formula  space group  theory  result
Sr3Ni2Sb4 (strontium nickel antimonide)  C2/m  r2SCAN+rVV10  absorptance averaged over the solar spectrum in the opaque limit 55 %; T_lum (film thickness 10 nm) 35 %; width of the energy range where the principal components of Re ε differ in sign 0.00 eV; mean ε2 over 800–2500 nm (interband only, no Drude term) 19
CrO2 (chromium oxide)  Pnma  r2SCAN+U  absorptance averaged over the solar spectrum in the opaque limit 70 %; T_lum (film thickness 10 nm) 82 %; width of the energy range where the principal components of Re ε differ in sign 0.00 eV; mean ε2 over 800–2500 nm (interband only, no Drude term) 14
RhSbTe  P21/c  r2SCAN  absorptance averaged over the solar spectrum in the opaque limit 50 %; T_lum (film thickness 10 nm) 17 %; width of the energy range where the principal components of Re ε differ in sign 0.00 eV; mean ε2 over 800–2500 nm (interband only, no Drude term) 7.1
Sc4NIBr4  C2/m  r2SCAN+rVV10  absorptance averaged over the solar spectrum in the opaque limit 68 %; T_lum (film thickness 10 nm) 59 %; width of the energy range where the principal components of Re ε differ in sign 0.33 eV; mean ε2 over 800–2500 nm (interband only, no Drude term) 5.7
HgCdTeSe  R3m  r2SCAN+rVV10  absorptance averaged over the solar spectrum in the opaque limit 71 %; T_lum (film thickness 10 nm) 50 %; width of the energy range where the principal components of Re ε differ in sign 0.00 eV; mean ε2 over 800–2500 nm (interband only, no Drude term) 2.2
InPo  R3m  r2SCAN+rVV10  absorptance averaged over the solar spectrum in the opaque limit 62 %; T_lum (film thickness 10 nm) 35 %; width of the energy range where the principal components of Re ε differ in sign 0.00 eV; mean ε2 over 800–2500 nm (interband only, no Drude term) 1.6
Ac2Sc2Ge2C  I4/mmm  r2SCAN  absorptance averaged over the solar spectrum in the opaque limit 54 %; T_lum (film thickness 10 nm) 35 %; width of the energy range where the principal components of Re ε differ in sign 0.00 eV; mean ε2 over 800–2500 nm (interband only, no Drude term) 20
Ba4Ir3O10 (barium iridium oxide)  Cmce  r2SCAN  absorptance averaged over the solar spectrum in the opaque limit 75 %; T_lum (film thickness 10 nm) 89 %; width of the energy range where the principal components of Re ε differ in sign 0.14 eV; mean ε2 over 800–2500 nm (interband only, no Drude term) 8.4
ScPtAs (scandium platinum arsenide)  F-43m  r2SCAN  absorptance averaged over the solar spectrum in the opaque limit 57 %; T_lum (film thickness 10 nm) 25 %; mean ε2 over 800–2500 nm (interband only, no Drude term) 7.2
Ag4SO4  I-42m  r2SCAN  absorptance averaged over the solar spectrum in the opaque limit 66 %; T_lum (film thickness 10 nm) 95 %; width of the energy range where the principal components of Re ε differ in sign 1.76 eV; mean ε2 over 800–2500 nm (interband only, no Drude term) 0.97
La2Cu2P3 (lanthanum copper phosphide)  C2/m  r2SCAN  absorptance averaged over the solar spectrum in the opaque limit 56 %; T_lum (film thickness 10 nm) 28 %; width of the energy range where the principal components of Re ε differ in sign 0.00 eV; mean ε2 over 800–2500 nm (interband only, no Drude term) 12
RbHgSb  P63/mmc  r2SCAN+rVV10  absorptance averaged over the solar spectrum in the opaque limit 65 %; T_lum (film thickness 10 nm) 31 %; width of the energy range where the principal components of Re ε differ in sign 0.00 eV; mean ε2 over 800–2500 nm (interband only, no Drude term) 7.8
La3Bi2Sb (lanthanum bismuth antimonide)  Immm  r2SCAN+rVV10  absorptance averaged over the solar spectrum in the opaque limit 61 %; T_lum (film thickness 10 nm) 37 %; width of the energy range where the principal components of Re ε differ in sign 0.00 eV; mean ε2 over 800–2500 nm (interband only, no Drude term) 11
La3Ir4Sn4  I-43m  r2SCAN  absorptance averaged over the solar spectrum in the opaque limit 48 %; T_lum (film thickness 10 nm) 21 %; mean ε2 over 800–2500 nm (interband only, no Drude term) 21
VS2 (vanadium sulfide)  R-3m  r2SCAN+rVV10  absorptance averaged over the solar spectrum in the opaque limit 58 %; T_lum (film thickness 10 nm) 41 %; width of the energy range where the principal components of Re ε differ in sign 0.00 eV; mean ε2 over 800–2500 nm (interband only, no Drude term) 21
La3RuI3 (lanthanum ruthenium iodide)  P21/m  r2SCAN+rVV10  absorptance averaged over the solar spectrum in the opaque limit 69 %; T_lum (film thickness 10 nm) 59 %; width of the energy range where the principal components of Re ε differ in sign 0.36 eV; mean ε2 over 800–2500 nm (interband only, no Drude term) 7.4
ScRuSb  Pnma  r2SCAN  absorptance averaged over the solar spectrum in the opaque limit 50 %; T_lum (film thickness 10 nm) 25 %; width of the energy range where the principal components of Re ε differ in sign 0.00 eV; mean ε2 over 800–2500 nm (interband only, no Drude term) 26
CdPd3O4 (cadmium palladium oxide)  Pm-3n  r2SCAN  absorptance averaged over the solar spectrum in the opaque limit 61 %; T_lum (film thickness 10 nm) 42 %; mean ε2 over 800–2500 nm (interband only, no Drude term) 10
Ag2Te (silver telluride)  P4212  r2SCAN+rVV10  absorptance averaged over the solar spectrum in the opaque limit 61 %; T_lum (film thickness 10 nm) 34 %; width of the energy range where the principal components of Re ε differ in sign 0.00 eV; mean ε2 over 800–2500 nm (interband only, no Drude term) 4.0
CoBiAs (cobalt bismuth arsenide)  P21/c  r2SCAN  absorptance averaged over the solar spectrum in the opaque limit 43 %; T_lum (film thickness 10 nm) 12 %; width of the energy range where the principal components of Re ε differ in sign 0.00 eV; mean ε2 over 800–2500 nm (interband only, no Drude term) 26
Ta2PdS5 (tantalum palladium sulfide)  Cmcm  r2SCAN+rVV10  absorptance averaged over the solar spectrum in the opaque limit 65 %; T_lum (film thickness 10 nm) 44 %; width of the energy range where the principal components of Re ε differ in sign 0.00 eV; mean ε2 over 800–2500 nm (interband only, no Drude term) 5.7